Calculated properties

PBEsol gives trigonal PdTl2F6(10-11) surface in P-3m1, no. 164 (10.4-Å-thick slab) an ionization potential of 7.41 eV. WC predicts that triclinic KBr3(001) surface in P-1, no. 2 (7.0-Å-thick slab) has an ionization potential of 5.87 eV. PBEsol predicts that a (100) thin film of KNa2VO4 (thickness t ≈ 14 Å (ordered-cell indices), S substitution at the outermost O sites) has an ionization potential of 6.37 eV. PBEsol gives an isolated sheet of PdCl2 an ionization potential of 6.32 eV. r2SCAN+D3(BJ) gives tetragonal CaRhSiN(100) surface in P4/nmm, no. 129 (3.9-Å-thick slab) an ionization potential of 3.45 eV. PBEsol gives tetragonal ordered In0.8Ga0.2P0.8As0.2(100) surface in I-4m2, no. 119 (4.1-Å-thick slab) an ionization potential of 5.19 eV. HISS+SOC predicts that the (100) surface of Rb4KF5 in I4/mmm (3.9 Å film) has an ionization potential of 7.83 eV. HSE06 predicts that monoclinic BaH4O2Br2(001) surface in C2/c, no. 15 (11.4-Å-thick slab) has an ionization potential of 7.21 eV. BEEF-vdW gives a sheet of W2S3Te in C2/m (4 layers) an ionization potential of 4.51 eV. r2SCAN-L gives an isolated sheet of Cu2CrS4 an ionization potential of 5.48 eV. PBEsol predicts that the (010) surface of CdZn4Se3Te2 in Imm2 (6.3 Å film) has an ionization potential of 5.07 eV. rMS-RPBEl gives the (110) surface of BaAg2SiSe2Te2 in Fmm2 (14.5 Å film) an ionization potential of 4.90 eV. sX-LDA predicts that rhombohedral Ge2Si7C(11-20) surface in R3m, no. 160 (3.7-Å-thick slab) (remark: doubtful: this k-mesh is coarse for a metal) has an ionization potential of 4.97 eV. TASK predicts that rhombohedral In2Te3(0001) surface in R-3c, no. 167 (10.0-Å-thick slab) has an ionization potential of 5.76 eV. LDA predicts that tetragonal CdHg2Te3(100) surface in I-4m2, no. 119 (9.2-Å-thick slab) has an ionization potential of 5.26 eV. N12 predicts that orthorhombic GeSi2(001) surface in Pmna, no. 53 (8.3 Å slab, dangling bonds saturated with H) has an ionization potential of 4.61 eV.